Calculated properties

DFT (PBE) run on MgZn3O4 (space group P3m1), -3% uniaxial strain along [0001], other dimensions held (remark: doubtful) finished: static εr = 8.7
PBE+D3(BJ) run on WMoS2Se2 (space group P-6m2) (remark: doubtful) finished: static εr = 13.3